Crystal, System, Theory, Remark, "Largest Hirshfeld spin of one atom, on N (charge state +3) [μB]"
O vacancy decorated with NH near the interface of amorphous Al2O3 on amorphous InGaZnO4, "a-InGaZnO4 side of interface 1, d = 6.4 Å", hybrid DFT (HSE06), one site in one model; the passivant doesn't stay bonded at the defect; its depth differs with its charge, 0.45